First-principles data

Ir8Rh2Co(001) (C2/m), film 11.6 angstroms in thickness; r2SCAN+rVV10; net magnetization: 0.37 Bohr magnetons per atom
delafossite SmCuO2; DFT-PBEsol; net magnetization: 1.25 Bohr magnetons per atom